Calculated properties

Compound  Symmetry  Case  Method  Result
NbW2Co4  I4mm  -  PET-OMat-S (machine-learned potential)  c11 183.2 GPa; c12 261.9 GPa; c13 152.3 GPa; c33 307.2 GPa; c44 68.66 GPa
HfZr2CrC4  P-1  ordered P-1 structure  HSE03  net spin moment 0.26 Bohr magnetons per atom
LiTa3O8  P21/c  -  MACE-MPA-0 (machine-learned potential)  VRH shear modulus G 62.62 GPa; VRH Young's modulus 154.9 GPa; ν (Hill average) 0.237; longitudinal acoustic velocity (polycrystalline average) 4.796 km s⁻¹; shear sound speed (polycrystalline) 2.817 km s⁻¹; Debye temperature derived from elastic moduli 407.4 K
Co2AgCu  R-3m  udud magnetic order  MS-B86bl  calculated band gap 0.00 eV